Calculated properties

[hybrid DFT (HSE06)] MgLaCuZn in F-43m, (110) surface, 7.3 Å film (remark: doubtful: it includes the strain energy of another functional's geometry): E_surf = 0.97 J m⁻²
[HISS] Ba3LaAg4 in P4/mmm, #123, (110) face, film 8.3 angstroms in thickness (remark: doubtful: it includes the strain energy of another functional's geometry): E_surf = 0.49 J m⁻²
[r2SCAN+D3(BJ)-ATM] KLuO2 in R-3m, #166, (11-20) face, film 6.7 angstroms in thickness: E_surf = 1.37 J m⁻²
[hybrid DFT (HSE06)] SrLa2P in R3m, (11-20) surface, 8.1 Å film (remark: doubtful: it includes the strain energy of another functional's geometry): E_surf = 0.71 J m⁻²
[SevenNet-l3i5 (machine-learned potential)] Sr2Ni2Sn2N in C2/m, #12, (010) face, film 10.4 angstroms in thickness: E_surf = 0.76 J m⁻²
[hybrid DFT (HSE06)] Zr2Nb in P4/nmm, #129, (100) face, film 8.3 angstroms in thickness (remark: doubtful: it includes the strain energy of another functional's geometry): E_surf = 1.80 J m⁻²
[DFT (LDA)] β-silyl rubidium, (010) face, film 13.4 angstroms in thickness (remark: doubtful: it includes the strain energy of another functional's geometry): E_surf = 0.22 J m⁻²
[DFT-PBEsol] Fe5Co3 in I4/mmm, (100) surface, 9.9 Å film: E_surf = 2.79 J m⁻²